Calculated properties

r2SCAN gives Sr3Sn5 in No. 63 a formation energy per atom of -0.63 eV/atom.
PET-OMat-S (machine-learned potential) predicts that KRhSe2 in C2/m has a GH of 28.55 GPa, a VRH Young's modulus of 72.33 GPa, a Poisson's ratio (Voigt–Reuss–Hill average) of 0.267, a longitudinal wave velocity of the polycrystalline aggregate of 4.133 km/s, a vt (polycrystal) of 2.331 km/s and an elastic Debye temperature θD of 268.8 K.
r2SCAN predicts that neutral C_i in LaScNi2Sn2 in No. 12 (24-atom simulation cell, with respect to the elemental phases) has a formation energy E_f of 1.63 eV.
SevenNet-l3i5 (machine-learned potential) gives neutral O_i in SrCaGa4O8 in No. 44 (28-atom simulation cell, with respect to the elemental phases) a formation energy E_f of 1.24 eV.
HSE06 predicts that the (010) surface plane of Sr2SiO4 in No. 11 (14.2 Å thin film) has a calculated bandgap of 5.05 eV.
TM predicts that the (100) surface plane of LuScO3 in No. 62 (8.4 Å thin film) has a calculated bandgap of 2.95 eV.
r2SCAN predicts that Nb4VSn2 in No. 166 has a magnetization M of 0.18 μB/atom.
optB88-vdW gives CsMnInCl6 in P312 a magnetization M of 0.56 μB/atom.
r2SCAN+SOC predicts that the (110) surface plane of BaLa3 in No. 123 (7.9 Å thin film) has an electron work function of 2.53 eV.
r2SCAN+SOC predicts that TiV2WN2 in No. 44 has a formation energy per atom of -0.88 eV/atom.
r2SCAN gives Zr5Ga3 in No. 140 a unit-cell parameter a of 10.88 Å, a unit-cell edge length c of 5.396 Å, a theoretical density of 6.916 g cm⁻³, an average nearest-neighbor distance of 2.812 Å and a minimum nearest-neighbour distance of 2.698 Å.
PBEsol gives Au3Cu in No. 221 a near-Fermi-level density of states (DOS, window half-width ≈ 0.4 eV) of 0.270 states/eV per atom.
mBEEF gives a thin (100)-oriented layer of TaSiP (roughly 8 angstroms thick, using the ordered phase's crystallographic axes, outermost tantalum atoms replaced by tungsten) a near-Fermi-level density of states (DOS, window half-width ≈ 0.2 eV) of 0.215 states/eV per atom.
PET-OMAD-S (machine-learned potential) gives a neutral C vacancy in CaC6 in P63/mmc (42-atom cell, Ca-rich) a formation energy E_f of 3.68 eV.
PBEsol gives LaAu2GaSi in No. 129 a C33 of 139.7 GPa, a C44 of 63.83 GPa, a Poisson's ratio (Voigt–Reuss–Hill average) of 0.319, a longitudinal wave velocity of the polycrystalline aggregate of 4.049 km/s, a vt (polycrystal) of 2.087 km/s and an elastic Debye temperature θD of 257.7 K.
LDA predicts that neutral F_i in Rb2OsF6 in No. 164 (27-site supercell) has a near-Fermi-level density of states (DOS, window half-width ≈ 0.4 eV) of 0.429 states/eV per atom, a DOS spin polarization near EF of -79.75 %, a net spin magnetic moment per cell of 5 Bohr magnetons and a max. atomic spin moment ms of 1.476 Bohr magnetons.
vdW-DF-cx gives TaMo3C2N2 in No. 187 (remark: doubtful: it includes the strain energy of another functional's geometry) a formation energy per atom of -0.59 eV/atom.
HSE06 gives the (110) surface plane of LiScAuAl in No. 216 (4.5 Å thin film) (remark: doubtful: the gap is so narrow that the bands may be crossed or inverted) a calculated bandgap of 0.14 eV.
r2SCAN predicts that Ag substituting for Cd (site 3 of 3) in Cd3Ga2HfO8 in P1 (1 in 6) has a net spin magnetic moment per cell of 1 Bohr magnetons and a max. atomic spin moment ms of 0.357 Bohr magnetons.
r2SCAN gives RbLi2SbBr6 in R-3 (remark: doubtful: it includes the strain energy of another functional's geometry) a formation energy per atom of -1.49 eV/atom.
HSE03 gives Cs substituting for Ba in BaYMnS4 in P21/m (1 in 4) a net spin magnetic moment per cell of 15 Bohr magnetons and a max. atomic spin moment ms of 3.623 Bohr magnetons.
HSE06 predicts that the (100) surface of PdAu2Al6 in Immm (8.5 Å film) has a near-Fermi-level density of states (DOS, window half-width ≈ 0.2 eV) of 0.368 states/eV per atom.
HSE06 gives the (10-10) surface plane of Rb2NaP in No. 194 (9.1 Å thin film) an E_vac − E_VBM of 2.29 eV.
DD-RSH-CAM gives Se_O in Cu2CdO4 in No. 88 (doped with 12.5% selenium) a calculated largest energy gap near the Fermi level of 1.642 eV and a calculated HOMO-LUMO gap of 1.642 eV.